Calculations on an oxygen divacancy (V$_{\mathrm{O}}$–V$_{\mathrm{O}}$) in monoclinic hafnium dioxide (space group P2$_{1}$/c, No. 14) (charge -3, spin 1/2, on the O site with 4 Hf at a mean 2.20 Å and the O site with 4 Hf at a mean 2.20 Å, about Ci symmetry, nucleus: Hf with 6 O at 2.07 to 2.28 Å, with the most spin, mean of 2 alike) with HSE (remark: hardly checked against measurements for such a metal; the orbital term is left out, and may be large; the isotropic part lacks core polarization) yield an isotropic ¹⁷⁷Hf hyperfine coupling a of -11.6 MHz and an axial ¹⁷⁷Hf hyperfine coupling b (A∥ = a + 2b) of -3.63 MHz.
With PBEsol on HSE06 geometries, we obtain for F on O's site in HfZrO4 (space group Pc) (polar orthorhombic phase, Hf and Zr in alternate (001) planes, charge 0, spin 1/2, on the O site with 1 Hf and 2 Zr at a mean 2.11 Å, about C1 symmetry, nucleus: Hf with 7 O at 2.04 to 2.27 Å, 3.49 Å from the atom with the most spin) (remark: hardly checked against measurements for such a metal; the isotropic part lacks core polarization) an isotropic ¹⁷⁷Hf hyperfine coupling a of 3.70 MHz and an axial ¹⁷⁷Hf hyperfine coupling b (A∥ = a + 2b) of -0.43 MHz.
With DD-PBE0 on HSE06 geometries, we obtain for a hafnium-for-aluminum substitution (Hf$_{\mathrm{Al}}$) in alpha-aluminium oxide (space group R-3c, No. 167) (charge 0, spin 1/2, about C3 symmetry, nucleus: Hf with 6 O at 2.02 to 2.17 Å, part of the defect and with the most spin) (remark: hardly checked against measurements for such a metal; the orbital term is left out, and may be large; the isotropic part lacks core polarization) an isotropic ¹⁷⁷Hf hyperfine coupling a of 68.3 MHz and an axial ¹⁷⁷Hf hyperfine coupling b (A∥ = a + 2b) of 18.3 MHz.
Calculations on the hafnium vacancy (V$_{\mathrm{Hf}}$) in zircon-type hafnium orthosilicate (charge -3, spin 1/2, about Cs symmetry, nucleus: Hf with 8 O at 2.08 to 2.30 Å, 4.23 Å from the atom with the most spin) with HSE (remark: this charge is never the stable one; the isotropic part lacks core polarization) yield an isotropic ¹⁷⁷Hf hyperfine coupling a of -1.36 MHz and an axial ¹⁷⁷Hf hyperfine coupling b (A∥ = a + 2b) of 0.14 MHz.